{"formula": "NiGaCr4Se8", "sg": "F-43m", "case": "calculated at 600 K", "xc": "r²SCAN", "frequency ω at which the normalized cumulative κL of 100 nm grains reaches 50% [1/cm]": 60, "frequency ω at which the normalized cumulative κL of 100 nm grains reaches 90% [1/cm]": 127}
{"formula": "AgBi2S3Cl", "sg": "P21/m", "case": "free holes", "xc": "r²SCAN with spin–orbit coupling", "remark": "The undoped crystal's own electrons and holes change the coefficient by 10 μV/K or more up to 10¹⁸ per cm³ at 600 K and up to 10¹⁹ at 900 K, and the second set's often at heavier doping and lower temperature too. Those values hang on the gap, and on giving electrons and holes the same relaxation time. r2SCAN usually makes a gap too narrow. HSE06 gives these bands a gap of 1.16 eV", "highest power factor normalised by the relaxation time at room temperature [×10¹⁰ W/(m K² s)]": 34, "highest power factor normalised by the relaxation time at 600 K [×10¹⁰ W/(m K² s)]": 68, "highest power factor normalised by the relaxation time at 900 K [×10¹⁰ W/(m K² s)]": 91}
{"formula": "ε-Mg2(PO4)(OH)", "xc": "r²SCAN", "formation energy per atom [eV per atom]": -2.59}
{"formula": "SrGaSn", "sg": "P63/mmc", "xc": "PBEsol with spin–orbit coupling", "plasma frequency along the a axis [eV]": 2.0, "c-axis plasma frequency [eV]": 2.0}
{"formula": "FeV2O5", "sg": "Cmcm", "xc": "r²SCAN+U", "remark": "has imaginary modes; without LO-TO splitting", "top zone-centre optical mode [1/cm]": 733}
{"formula": "KB21H18", "sg": "C2", "xc": "r²SCAN", "wavenumber of the highest-lying longitudinal polar phonon [1/cm]": 2755}
{"formula": "Cu3TaTe3Se", "sg": "R3m", "case": "free holes", "xc": "HSE06 with spin–orbit coupling", "highest power factor normalised by the relaxation time at room temperature [×10¹⁰ W/(m K² s)]": 5.0, "highest power factor normalised by the relaxation time at 600 K [×10¹⁰ W/(m K² s)]": 17, "highest power factor normalised by the relaxation time at 900 K [×10¹⁰ W/(m K² s)]": 29}
{"formula": "B1 ZnO", "xc": "r²SCAN", "constant-volume specific heat capacity at 298 K [J g⁻¹ K⁻¹]": 0.523}